Computed values

ordered Hf₁.₅Ti₀.₅O in C2/m by r²SCAN → average of the 3 shortest interatomic distances from the Ti site 2.195 Å